Task: estimate the DFT (r2SCAN) result for the point defect Zn_Sn in AuIn₃SnSb [Pmm2] (sublattice concentration 1/4).
Answer: substitution energy -0.3 eV

Q: What does DFT-PBEsol give for the point defect Sn_Al (site 2 of 5) in La₂AgAl₇ [P-4m2] (sublattice concentration 1/28)?
A: The substitution energy is 0.4 eV.